First-principles data

At the r2SCAN+rVV10 level, a freestanding (100)-oriented Hf0.5Zr0.5O2 thin film 2 cation layers thick, cut from the ferroelectric orthorhombic Pca2_1 phase ([001] polar axis, layer-by-layer Hf/Zr ordering, in-plane lattice vectors relaxed, as-cut reference areas, adsorbate-free, faces assigned by as-cut polarity) (remark: not checked against measurements; the film left that phase as it relaxed, and what it became depends on the search) shows a mean metal–ligand bond distance ⟨d⟩ in metal layer 1 numbered from the positive polar face of 2.049 angstrom and a mean metal–ligand bond distance ⟨d⟩ in metal layer 2 numbered from the positive polar face of 2.049 angstrom.

At the r2SCAN+rVV10 level, a freestanding (101)-oriented ZrO2 thin film 8 cation layers thick, cut from the ferroelectric orthorhombic Pca2_1 phase (polar axis along c, under +3% biaxial strain, 1 OH⁻ adsorbed on the positive surface and 1 H⁺ on the negative surface per 39 Å² cell) (remark: not checked against measurements) shows a mean metal–ligand bond distance ⟨d⟩ in metal layer 1 numbered from the positive polar face of 2.106 angstrom, a mean metal–ligand bond distance ⟨d⟩ in metal layer 2 numbered from the positive polar face of 2.134 angstrom, a mean metal–ligand bond distance ⟨d⟩ in metal layer 3 numbered from the positive polar face of 2.160 angstrom, a mean metal–ligand bond distance ⟨d⟩ in metal layer 4 numbered from the positive polar face of 2.160 angstrom, a mean metal–ligand bond distance ⟨d⟩ in metal layer 5 numbered from the positive polar face of 2.162 angstrom and a mean metal–ligand bond distance ⟨d⟩ in metal layer 6 numbered from the positive polar face of 2.157 angstrom.

According to r2SCAN+rVV10, a freestanding (110)-oriented HfO2 thin film 8 cation layers thick, cut from the ferroelectric orthorhombic Pca2_1 phase (polarization along c, NH substituted for O on both surfaces, 3 per surface per 36 Å² cell) (remark: not checked against measurements) has a bond length averaged over cation layer 1 as counted from each of the two surfaces of 2.090 angstrom, a bond length averaged over cation layer 2 as counted from each of the two surfaces of 2.115 angstrom, a bond length averaged over cation layer 3 as counted from each of the two surfaces of 2.141 angstrom and a bond length averaged over cation layer 4 as counted from each of the two surfaces of 2.125 angstrom.